Calculated properties

With HSE06 + one-dimensional multiphonon theory, we obtain for Mo replacing Hf (Mo_{Hf}) in baddeleyite-type HfO2 (net spin 1 μB at charge +1 and 2 μB at charge 0) (remark: other routes probably dominate; such values missed their lab check badly, and real capture can be far faster) a direct MPE electron capture cross section at 300 K (initial charge +1) of 2.1e-23 cm², a direct MPE electron capture cross section at 150 K (initial charge +1) of 3.2e-24 cm², a direct MPE electron capture cross section at 450 K (initial charge +1) of 2.5e-22 cm², an electron capture coefficient C_n at 300 K by direct multiphonon capture, initial charge state +1 of 2e-16 cm³/s and an apparent activation energy for thermally activated electron capture, from σ_n(T) near 300 K, capture at charge +1 of 0.13 eV.